Calculated properties

Calculations on Ir5TiMg2B2 (P4/mbm) with DFT (r2SCAN) yield a principal component of the electric field gradient at the magnesium site of -0.35 ×10²¹ V/m², an electric field gradient asymmetry η at the magnesium nucleus of 0.26, a magnitude of CQ(Mg) of 1.69 MHz, a maximum magnesium nuclear quadrupole resonance (NQR) frequency of 0.501 MHz, a principal component of the electric field gradient at the titanium site of -2.25 ×10²¹ V/m² and an electric field gradient asymmetry η at the titanium nucleus of 0.00.